crystal	space group	system	functional	remark	Hall carrier concentration nH at 295 K (from the magnitude of the mean RH) [×10²² cm⁻³]
orthorhombic lanthanum tritelluride	Cmcm	DFT-r2SCAN optimised structure, a0 < c0 < b0	r2SCAN + Boltzmann transport with a constant mean free path	this method missed its lab check; without dispersion, so weakly bound layers or chains may lie too far apart; may not be converged; so anisotropic that a polycrystal's value can lie far from the mean; numerically unsure, as it hardly conducts in one direction	1.65